Simulation summary

According to r²SCAN+rVV10, an unsupported 6-cation-layer HfO2 (001) slab cleaved from the antipolar Pbca phase (indexed on a 10.0 × 5.2 × 5.0 Å cell, bare, doped with 2 N for O and 1 O vacancy per 52 Å² cell, dopants in the middle layers) (remark: not checked against measurements) has a mean count of cations coordinating N of 4, a mean nitrogen bond length ⟨d⟩ of 2.145 Å, an average atoms-in-molecules (AIM) charge on nitrogen of -1.70 e, a shortest distance from O vacancy to N of 2.12 Å, a smallest nitrogen–nitrogen spacing of 2.65 Å and an average change in host bond vectors far from the dopant sites of 0.15 Å.